Calculated properties

crystal  space group  case  theory  remark  result
Ru3LiSi2  P4/mmm  -  HSE06 hybrid DFT  -  density of electronic states g(E) within roughly 0.2 eV on either side of the Fermi level 0.581 states/eV per atom
AgCu2AsTe4  I-42m  -  PBEsol+D3  -  density of electronic states g(E) within roughly 0.2 eV on either side of the Fermi level 0.290 states/eV per atom
Sr2IrSnN2  Pmmm  -  optB88-vdW  -  density of electronic states g(E) within roughly 0.2 eV on either side of the Fermi level 0.262 states/eV per atom
Sr2CuO4  I4/mmm  -  TPSS  -  density of electronic states g(E) within roughly 0.2 eV on either side of the Fermi level 0.499 states/eV per atom
SnGe3  P3m1  -3% uniaxial strain along [11-20]  r2SCAN meta-GGA  -  density of electronic states g(E) within roughly 0.2 eV on either side of the Fermi level 0.059 states/eV per atom; strain energy per atom 8.387 meV per atom; uniaxial stress (tension positive) -3.365 GPa
Al5N2As3  Imm2  -  DFT (PBEsol)  -  density of electronic states g(E) within roughly 0.2 eV on either side of the Fermi level 0.060 states/eV per atom
ZrNb3C3  R3m  at 4.5 GPa  N12  doubtful: the average over energy may be far from the value at the Fermi level itself, and can even change the other way  density of electronic states g(E) within roughly 0.2 eV on either side of the Fermi level 0.613 states/eV per atom
Pd2CuSn4  R-3m  at 3 GPa  r2SCAN+SOC  -  density of electronic states g(E) within roughly 0.2 eV on either side of the Fermi level 0.334 states/eV per atom
SnGe3C2  P3m1  -0.8% biaxial strain in the (0001) plane  HSE06 hybrid DFT  -  density of electronic states g(E) within roughly 0.2 eV on either side of the Fermi level 0.124 states/eV per atom; strain energy per atom 1.745 meV per atom; direction-averaged in-plane stress σip (positive for tension) -1.930 GPa
SnSiGe2  P3m1  at 6 GPa  DFT (PBEsol)  -  density of electronic states g(E) within roughly 0.2 eV on either side of the Fermi level 0.127 states/eV per atom
TiNb3C2N2  I4/mmm  -  r2SCAN meta-GGA  -  density of electronic states g(E) within roughly 0.2 eV on either side of the Fermi level 0.393 states/eV per atom
MgNbNi2  P4/mmm  -  HSE06 hybrid DFT  doubtful  density of electronic states g(E) within roughly 0.2 eV on either side of the Fermi level 0.417 states/eV per atom; average band velocity magnitude at EF 5.093 10⁵ m/s